DFT results

r2SCAN+rVV10 run on Rb3Sc3NpS8 in No. 166 finished: electron effective mass = 3.60 electron masses
r2SCAN meta-GGA run on MgPtGa in No. 189 finished: formation energy = -0.8 eV per atom
r2SCAN meta-GGA run on Ta2MoSi2 in P4/mbm finished: mean Bader charge (Ta) = 1.02 e, mean Bader charge (Mo) = 0.04 e, mean Bader charge (Si) = -1.04 e
r2SCAN meta-GGA run on Sc2Zr4Sn3C3 in No. 15 finished: theoretical band gap = 0.0 eV
r2SCAN meta-GGA run on Hf3ZrV8 in P3m1 finished: mean Bader charge (Hf) = 0.93 e, mean Bader charge (Zr) = 1.02 e, mean Bader charge (V) = -0.48 e
r2SCAN+rVV10 run on RbDyS2 in No. 166 (remark: 4f levels left out) finished: energy above hull = 0.0 meV/atom, density = 4.83 g/cm³
r2SCAN+U shifted to the HSE06 gap run on LiFeInF6 in No. 102 finished: onset of direct absorption at 1 per μm = 5.62 eV, theoretical onset above band gap = 2.81 eV, onset of direct absorption at 10 per μm = 7.34 eV, direct absorption at 589 nm = 0.00 per μm, efficiency of an ideal solar cell 0.5 μm thick by direct absorption = 0.6 %
r2SCAN meta-GGA run on gallium antimonate in No. 65 finished: hole mass (along a) = 1.1 m_e, hole mass (along b) = 1.7 m_e, hole mass (along c) = 1.9 m_e
r2SCAN meta-GGA run on Bi12SbO20 in No. 197 finished: mean Bader charge (Bi) = 1.84 e, mean Bader charge (Sb) = 2.71 e, mean Bader charge (O) = -1.24 e
r2SCAN meta-GGA run on Y4Si7 in Pmm2 finished: colour CIELAB (L*) = 78, colour CIELAB (a*) = 2, colour CIELAB (b*) = 1, colour CIELAB (C*) = 3
r2SCAN meta-GGA run on La2YbS4 in No. 122 finished: electron effective mass = 0.77 electron masses
r2SCAN meta-GGA run on AgSeH in No. 40 finished: electron effective mass = 0.19 electron masses